r2SCAN+rVV10 predicts that AlBeCsTe3 (space group C2/c, No. 15) has a crystal density of 4.61 g/cc, a signed distance to the hull of all other phases (positive above) of 11 meV per atom and a cohesive energy per atom of 3.46 eV atom⁻¹.
HSE06+D3 predicts that Mo3Nb2S8Cl2 (space group R3m, No. 160) has a formation energy from the elements of -1.12 eV atom⁻¹.